Simulation summary

In2Ga2AlSb5 [I-4m2], (100) surface, 6.7 Å film by HSE12s (remark: doubtful: it includes the strain energy of another functional's geometry) -> surface energy 0.55 J m-2
CrAsSe [P213], (001) surface, 12.1 Å film by mBEEF (remark: doubtful: it includes the strain energy of another functional's geometry) -> surface energy 0.70 J m-2
monoclinic AuV(010) slab [P21/m, no. 11], 4.1 Å thin film by MACE-MPA-0 (machine-learned potential) (remark: doubtful) -> surface energy 1.39 J m-2
rhombohedral Ga2Fe3(10-11) slab [R-3m, no. 166], 4.2 Å thin film by PBEsol+SOC (remark: doubtful: it includes the strain energy of another functional's geometry) -> surface energy 1.88 J m-2
hexagonal calcium zinc oxysulfide(11-20) slab [P63mc, no. 186], 3.7 Å thin film by LDA (remark: doubtful: it includes the strain energy of another functional's geometry) -> surface energy 0.79 J m-2
Ni4GeSi3 [Pmn21], (100) surface, 8.3 Å film by HSE06 (remark: doubtful: it includes the strain energy of another functional's geometry) -> surface energy 1.90 J m-2
orthorhombic PtZrGe(001) slab [Pnma, no. 62], 15.3 Å thin film by HSEsol (remark: doubtful: it includes the strain energy of another functional's geometry) -> surface energy 2.62 J m-2
orthorhombic RhTi3(001) slab [Cmcm, no. 63], 4.4 Å thin film by r2SCAN -> surface energy 2.11 J m-2
CoCu2Al [R3m], (11-20) surface, 7.8 Å film by PBEsol -> surface energy 1.75 J m-2
double perovskite CaHe2ZrF6(110) slab, 6.0 Å thin film by r²SCAN+D3(BJ)-ATM -> surface energy 0.56 J m-2
tetragonal Zr2N(001) slab [I41/amd, no. 141], 9.5 Å thin film by MS1 (remark: doubtful: it includes the strain energy of another functional's geometry) -> surface energy 1.72 J m-2
HfSbTe [Immm], (100) surface, 5.8 Å film by SevenNet-0 (machine-learned potential) -> surface energy 0.88 J m-2
Ti3Ni3Ge2Si [P-62m], (10-10) surface, 16.0 Å film by PET-OMat-S (machine-learned potential) -> surface energy 2.05 J m-2
monoclinic V2NiS4(001) slab [C2/m, no. 12], 15.6 Å thin film by HSE06 (remark: doubtful: it includes the strain energy of another functional's geometry) -> surface energy 1.96 J m-2
monoclinic Pd5Ti2(001) slab [C2/c, no. 15], 3.5 Å thin film by PBEsol -> surface energy 2.07 J m-2
Ruddlesden-Popper Ba2SnO4 [I4/mmm], (100) surface, 6.2 Å film by PET-OMat-S (machine-learned potential) -> surface energy 0.85 J m-2